Calculated properties

## Li2Ga22Ge3 [P1], middle pair
DFT (PBEsol) results
remark: doubtful
mean density of states in a window of roughly ±0.4 eV centred on E$_{F}$: 0.326 states/eV per atom

## As1 Cu1 Li2 [Cmcm, #63]
DFT (r2SCAN) results
remark: doubtful: so small a gap may close between the k-points
calculated band gap: 0.09 eV

## Cu1 Nb2 Se6, substitutional S on the Se site (site 2 of 3) in a sheet, 1 in 18
DFT (PBEsol) results
remark: doubtful
work function: 5.06 eV

## corundum-type V$_{2}$O$_{3}$, substitutional C on the O site, 1 in 24
rMS-RPBEl results
mean density of states in a window of roughly ±0.4 eV centred on E$_{F}$: 0.424 states/eV per atom
spin polarization around the Fermi energy: 96.29 %
total spin moment m$_{s}$ of the cell: 30 μB
max. atomic spin moment m$_{s}$: 1.925 μB

## Al1 Co1 Si1 [F$\bar{4}$3m, #216], substitutional Cu on the Co site, 1 in 8
DFT (r2SCAN) results
mean density of states in a window of roughly ±0.4 eV centred on E$_{F}$: 0.573 states/eV per atom

## Mg2FeCo3 [R-3m], neutral Fe vacancy, 24-atom cell
DFT (r2SCAN) results
avg. 1NN radial relaxation around the defect (+ outward, − inward): 0.018 angstrom
maximum displacement of a host atom from its unrelaxed position: 0.044 angstrom

## Cu1 Ni1 Si1 Sr1(11$\bar{2}$0) surface [P$\bar{6}$m2, #187], 4.0 Å film
hybrid DFT (HSE06) results
work function: 3.11 eV

## BaRhCu2, (11-20) film, about 8 Å thick (on the ordered crystal's own axes), with Ag for the outermost Cu
hybrid DFT (HSE06) results
mean density of states in a window of roughly ±0.2 eV centred on E$_{F}$: 0.418 states/eV per atom

## Mn1 Rh1 Zr2(110) surface [P4/mmm, #123], 9.0 Å film
hybrid DFT (HSE06) results
calculated band gap: 0.00 eV

## ordered ZnSiP$_{1.5}$Sb$_{0.5}$ [C2, #5]
DFT (r2SCAN) results
volume per atom: 20.8 Å³ per atom

## In1 O4 Ta1 [Cmmm, #65], neutral vacancy on the O sublattice (next to 1 In and 2 Ta), 24-atom cell, from the pure elements
DFT (PBEsol) results
E$_{form}$: 4.49 eV

## titanite-type CaGe2O5 [C2/c], Cr substituting for Ge (6-fold site), 1 in 8
hybrid DFT (HSE06) results
lattice parameter along the a axis: 6.594 angstrom
lattice parameter b: 8.788 angstrom
c: 6.931 angstrom
average of the 6 shortest interatomic distances from the doping site: 1.912 angstrom
relative change in volume per atom: 0.422 %